DFT results

* hydroxylated monoclinic HfO₂(1̄11) surface with terminal and bridging OH densities of 2.3 and 2.3 nm⁻², respectively, reaction O-HfBr3* + H2O → O-HfBr2(OH)* + HBr (co-reactant's ligand exchange; following O-H* + HfBr4 → O-HfBr3* + HBr; the grafted Hf is bonded to two O and one OH of the surface), in-plane supercell area 1.31 nm²: ωB97M-V//r²SCAN+rVV10 (remark: not checked against measurements) E_ads before reaction (negative = bound) -1.68 eV
* L12 TiIr₃: r²SCAN + spin-orbit coupling (remark: not checked against measurements) areal ballistic conductance for transport normal to the (001) plane 0.880 ×10¹⁵ S/m², areal ballistic conductance for transport normal to the (110) plane 0.859 ×10¹⁵ S/m², areal ballistic conductance for transport normal to the (111) plane 0.862 ×10¹⁵ S/m², orientation-averaged ballistic conductance per unit area 0.869 ×10¹⁵ S/m²
* hydroxylated α-Al2O3(0001), with 15.3 bridging OH per nm², band of the O-H stretch of hydrogen-bonded OH bonded to two Al and Hf (2 modes per cell) at the reacting site before the step O-HfCl3* + H2O → O-HfCl2(OH)* + HCl (earlier: HfCl4 binds at O-H and loses Cl as HCl), 1.4 nm² cell: r²SCAN+rVV10 (remark: such values missed their lab check in r2SCAN+rVV10; rough for a hydrogen-bonded group) 0→1 transition wavenumber (Morse oscillator estimate) 3158 1/cm
* In-Ga-Zn oxide (amorphous, 5:1:3 metal atomic ratio), In atom (bonded to 6 O at 2.11 to 2.32 Å), no defects, quench #2: DFT-r2SCAN (remark: such values missed their lab check, which had only other elements; a learned potential made the glass) ¹¹⁵In quadrupolar coupling constant C_Q 194 MHz, quadrupolar asymmetry 0.67